* CaMgSi2O6 in #15, Mg-site vacancy (V(Mg)), in the growth that favours it most: r2SCAN with HSE06 band edges formation energy ΔEf with the Fermi level at the center of the bandgap 1.61 eV
* HgCd7Te8 in F-43m, F on Te's site, site 16e at 0.87 0.87 0.87: DFT-HSE06 trap level Et − Ev (+1/-1) 1.10 eV, trap depth Ec − Et (+1/-1) 0.18 eV
* YPt5Al2 intermetallic in #139, neutral Al-site vacancy (V(Al)), Al-rich: DFT-r2SCAN ΔEf without atomic relaxation 2.60 eV, net moment change 0.0 Bohr magnetons
* Cs3Bi2Br9 (cesium bismuth bromide) in #164, Mg substituting for Bi (Mg(Bi)): r2SCAN+rVV10 with HSE06 band edges (remark: further charges may be stable) unpaired-spin count for q = 0 1, unpaired-spin count for q = -1 0.00